Calculations on ordered Mg0.25Cd1.75Si in P-43m with HSE06 hybrid DFT (remark: doubtful: it includes the strain energy of another functional's geometry) yield an energy of mixing ΔE_mix (reference states: Mg2Si and Cd2Si, both in space group Fm-3m) of -5.673 meV per atom.